Calculated properties

## Pd2AuSn (space group P4/mmm)
TM results
computed bandgap: 0.00 eV

## tetragonal YIrFeB2 (space group No. 119)
MACE-MPA-0 (machine-learned potential) results
bulk elastic modulus: 115 GPa

## triclinic MgBeSnPbAs4 (space group No. 1)
GGA-PBEsol results
mass per unit volume: 5.423 g/cm^3
average nearest-neighbor distance: 2.405 Å
a: 7.232 Å
lattice parameter b: 7.234 Å
c lattice constant: 13.02 Å

## MgPbZn2Te4 (space group Amm2)
ωB97X results
computed min. direct gap: 5.601 eV

## hexagonal TmCuGe (space group No. 186)
HISS results
computed bandgap: 0.00 eV

## trigonal NbMoInC (space group No. 164)
GGA-PBEsol results
atomic volume: 14.9 Å3/atom

## tetragonal TaCo4Ga3 (space group No. 139)
PET-OMat-S (machine-learned potential) results
E_f: -0.31 eV/atom

## Ce2PdPt5Al4 (space group Cmmm)
GGA-PBEsol results
atomic volume: 17.5 Å3/atom

## monoclinic Pt7Ni3 (space group No. 12), spins antiparallel between neighbouring (010) planes
r2SCAN meta-GGA results
density of states within about 0.4 eV of the Fermi energy: 1.083 states/eV per atom
largest local magnetic moment (spin contribution): 1.000 Bohr magnetons
total energy minus that of the run with ferromagnetic starting moments: 29.26 meV per Ni atom

## cubic NaSrHfNbO6 (space group No. 216)
r2SCAN meta-GGA results
remark: doubtful
directionally averaged hole effective mass (harmonic mean): 1.458 m_e

## tetragonal TaPt6Pb (space group No. 123)
optB88-vdW results
atomic volume: 17.0 Å3/atom

## tetragonal RbMnTe2 (space group No. 119)
HSE06 hybrid DFT results
computed bandgap: 0.00 eV

## monoclinic MnFe3Co2 (space group No. 6)
MEAM (force field) results
VRH shear modulus G: 56.73 GPa
Hill-averaged Young's modulus: 154.8 GPa
Poisson's ratio (Hill): 0.364
polycrystalline P-wave velocity: 5.708 km/s
isotropic aggregate VS: 2.637 km/s
elastic Debye temperature θD: 391.3 K

## CuAlSiTe4 (space group I-4)
r2SCAN meta-GGA results
VRH shear modulus G: 21.75 GPa
Hill-averaged Young's modulus: 54.26 GPa
elastic modulus C11: 55.70 GPa
elastic modulus C12: 18.18 GPa
elastic modulus C13: 30.42 GPa

## BaLuAgS3 (space group Cmcm), +1% biaxial strain in the (001) plane
HSE06 hybrid DFT results
computed bandgap: 2.56 eV

## monoclinic InGa5Te3Se3 (space group No. 8)
HSE06+D3(BJ) results
computed bandgap: 1.69 eV